Simulation summary

Q: What does DFT-PBEsol give for triclinic Na5H7Se4O18 (space group #2) (+1.2% biaxial strain in the (010) plane)?
A: The strain energy E_s is 0.313 meV/atom and the mean in-plane stress (negative in compression) is 0.655 GPa.

Task: estimate the DFT-PBEsol result for trigonal ordered Mg0.5Zn0.5O (space group #156) (+2% uniaxial strain along [0001]).
Answer: cell volume per atom 11.9 Å3/atom

Task: estimate the PBEsol+D3(BJ) result for SiGe5N8 (space group Pm) (remark: doubtful).
Answer: hole effective mass (harmonic mean over directions) 1.513 m_e

Task: estimate the DFT-HSE06 result for cubic perovskite CsHgF3 (space group Pm-3m).
Answer: calculated minimum direct energy gap 4.853 eV